Simulation summary

Cs2Rb3CuSb2 [No. 160]
functional: TPSS
theoretical band gap: 0.98 eV

Rh4ScSn7 [No. 74], pair arrangement: intermediate
functional: HSE
remark: doubtful: it includes the strain energy of another functional's geometry
interaction energy of the pair (negative for attraction): 0.272 eV

MnPdTe4 [C2/m]
functional: r²SCAN
remark: doubtful
volume: 26.3 Å³ per atom

BeZnTe2 [No. 156]
functional: PBEsol+D3(BJ)
mean electron effective mass: 0.36 electron masses

AgCu2PS4 [No. 31], Ag-site Ca (Ca_Ag), site fraction 1/4
functional: MACE-MPA-0 (machine-learned potential)
substitution energy: -2.98 eV

Cs2S [Pnma], neutral Kr interstitial, 48-atom cell, Cs-rich
functional: HSE
remark: doubtful: it includes the strain energy of another functional's geometry
formation energy: 1.47 eV

LaAu, (001) slab, ≈9-Å-thick layer
functional: r²SCAN
work function: 2.75 eV

Ba2TiNbO6 [No. 123], neutral native Ti interstitial (Ti_i), 30 atoms/cell
functional: r²SCAN
density of states within about 0.4 eV of the Fermi level: 0.293 states/eV per atom